Simulation summary

## Ru₂YO₆ [P3̄1m, #162]
r2SCAN meta-GGA results
bulk modulus: 166 GPa

## Ta₄N₅ [I4/m, #87]
r2SCAN meta-GGA results
bulk modulus: 313 GPa

## Zr₂O₉As₂ [C2/m, #12]
r2SCAN meta-GGA results
bulk modulus: 76 GPa

## ScSn3 [Pm-3m]
r2SCAN meta-GGA results
bulk modulus: 65 GPa

## alpha-Al₂ZnS₄
r2SCAN meta-GGA results
bulk modulus: 95 GPa

## In₅Cu₂Zr₄ [P2/m, #10]
r2SCAN meta-GGA results
bulk modulus: 99 GPa

## GdLiTe₂ [R3̄m, #166]
r2SCAN meta-GGA results
bulk modulus: 33 GPa

## Cr₂P₂O₇ [C2/m, #12]
r²SCAN+U results
bulk modulus: 97 GPa